rev-vdW-DF2 gives WO₂Br₂* dissociation to WO₂Br* + Br* at the (110) surface of tungsten a W-Br separation at the saddle point for the dissociating bond of 3.47 Å, an imaginary frequency of the transition state (magnitude, rigid slab) of 52 1/cm, a total net Bader charge of the adsorbed species in the TS geometry of -1.63 e and a change in forward activation energy on including zero-point energy of -0.01 eV.
r²SCAN+rVV10 predicts that bis(ethylcyclopentadienyl)ruthenium adsorbed on a full inhibitor layer of butanethiol (bound by BuSH → C4H9S* + ½ H2; 5.6 per nm²) on bare TiN(100) slab (lateral cell area: 1.78 nm²) (remark: its electronic state is in doubt; the reference layer relaxed to a lower form) has a d(Ru_mol···H_inh), shortest of 3.15 Å, a precursor Ru height above the top non-hydrogen atom of the undisturbed layer of 3.5 Å and an adsorbate net charge from Bader analysis of 0.01 e.
r²SCAN + a Boltzmann size-effect model predicts that B2 RuGa (Pm-3m) ((111) top surface, current in that plane and perpendicular to [10-1], single crystal with fully diffuse surfaces) (remark: not checked against measurements; its bulk resistivity comes from a calculation that missed its lab check) has a thin-film resistivity at 295 K and 5 nm thickness of 16.6 μΩ·cm, a thin-film resistivity at 295 K and 10 nm thickness of 13.4 μΩ·cm and a thin-film resistivity at 295 K and 20 nm thickness of 11.7 μΩ·cm.
r²SCAN + Landauer transport gives Sn on the Si sublattice at the (011) twin in C54 TiSi₂ (solute density 0.88 per nm², axis labels chosen so that a < b < c) (remark: this method missed its lab check on pure metals' clean boundaries; may not be converged) a change in specific resistance relative to the clean grain boundary of 0.032 fΩ m², a specific resistance of 0.859 fΩ m², an average probability of electron reflection of 34.4 % and an area-normalized Landauer conductance of 0.4009 ×10¹⁵ S/m².
RPBE//rev-vdW-DF2 predicts that scission of surface-bound AlH(CH₃)Cl into surface-bound AlHCl and CH₃ on the Al/Ir termination of IrAl(110) (remark: a bond is so stretched that an adsorbate may be little more than its pieces) has an ETS − EIS, with the adsorbed reactant as initial state of 0.90 eV.
ωB97M-V//ωB97X-D3(BJ) predicts that gaseous VCl3(OEt) (name: trichloro(ethoxo)vanadium) has a V 3d character of the added electron's orbital in the geometry-optimised anion of 72 %, a Cl 3p character of the added electron's orbital in the geometry-optimised anion of 18 %, an O 2p character of the added electron's orbital in the geometry-optimised anion of 7 %, a portion of the geometry-optimised anion's extra-electron orbital falling outside the shells occupied in the free atoms of 4 % and a r_rms of the extra electron's orbital in the relaxed anion of 1.4 Å.
rev-vdW-DF2 predicts that Cu(111)-adsorbed Si(CH₃)₃(OC(CH₃)(CHC(CH₃)(O))) (remark: this method missed its lab check on binding energies) has a harmonic Gibbs free energy of adsorption at 10 Pa and 200 °C of 0.43 eV, a harmonic Gibbs free energy of adsorption at 10 Pa and 300 °C of 0.72 eV and a harmonic Gibbs free energy of adsorption at 10 Pa and 400 °C of 1.02 eV.
HSE06 on r²SCAN geometries gives a Ga atom (bonded to 4 O; 2.39 Å from the defect) at interstitial H (charge -1; as a hydroxyl; nearest metals Ga at 2.4 Å, In at 2.4 Å, Ga at 2.6 Å, Ga at 2.7 Å and Ga at 3.3 Å) in amorphous InGaZnO_x (In/Ga/Zn molar ratio 1/4/1) (remark: such values missed their lab check; a learned potential made the glass; metals trap two of the electrons, and in HSE06 such forms are almost never as stable as charge +1; includes a lasting rearrangement of the glass) a ⁷¹Ga NMR quadrupolar coupling parameter C_Q of -16.5 MHz.
r²SCAN+rVV10 gives Co(CO)3(NO) adsorbed on amorphous HfO2 with 6.7 OH per nm² (coverage 0.84 per nm², intact) (remark: one small patch, and a learned potential made the glass) a minimum O-Hf distance between adsorbate O and surface Hf of 2.73 Å, a shortest H···O hydrogen-bond distance (surface O-H donor) of 2.22 Å, a largest adsorption-induced change in Co-C bond length of -0.014 Å and a largest adsorption-induced change in Co-N bond length of 0.012 Å.
r²SCAN-D4//ωB97X-D3(BJ) gives the gas-phase dissociative ionization e⁻ + Ga(EtCp)Me → GaMe + EtCp⁺ + 2 e⁻ (remark: not checked against measurements; a ground state's spin is unsure) a thermochemical threshold at 0 K of 9.04 eV.
PBEsol ΔSCF on r²SCAN geometries predicts that a vacancy of O in InGaZnO4 (P2/m) (Ga and Zn ordered in rows, charge 0, on the O site with 2 Ga at 1.88 to 2.15 Å and 2 Zn at 1.97 Å, atom: Ga with 4 O at 1.95 to 2.19 Å, 1.6 Å from the defect) (remark: such values missed their lab check, which had only other elements) has a Ga 2p core-electron binding energy shift (ΔCEBE) relative to the pristine lattice of -0.34 eV.
LC-ωPBE-D3(BJ)/SMD//B3LYP-D4 with no outer waters and a literature proton hydration energy predicts that the formation of neutral [Ce(C₆H₄O₂)(OH)(H₂O)₄] from [Ce(C₆H₄O₂)(H₂O)₇]⁺ in aqueous solution with release of H⁺ and 2 H₂O (ligand, in any protonation state: catecholate) (remark: the same calculation in ωB97M-V/SMD missed its lab check; the method's mean absolute error on like measurements is 4.1 log units) has an acid ionization constant (pK_a) at 25 °C of 11.2.